DFT results

compound & case & theory & remark & activation barrier with respect to the separately adsorbed reactants [eV] \\
\hline
reaction Rh(acac)(cod)* + O* → Rh(cyclo[CCH2CH2CHCHCH2CH2CH])(acac)* + OH* on Rh(211) precovered with 7.9 O per nm² & 1.78 nm² cell, acac: acetylacetonate, cod: 1,5-cyclooctadiene & RPBE//rev-vdW-DF2 & the surface itself rearranges; the layer rearranges into a higher form than its reference, and a lower one may exist; the barrier may be too high, as the path starts above the reactants' lowest state & 3.47 \\